DFT results

the H-decorated V_O near the interface between Al₂SiO₅ and GaN(0001) (interface 1, GaN (0001) (Ga face)/amorphous Al₂SiO₅, d = 0.8 Å into the Al₂SiO₅) was studied in HSE06 (remark: one site in one model; shallow levels aren't counted; the passivant doesn't stay bonded at the defect), where its thermodynamically stable charge state for E_F at the GaN valence band maximum equals 3 e and its most stable defect charge when the Fermi energy is at the bottom of the GaN conduction band equals 1 e.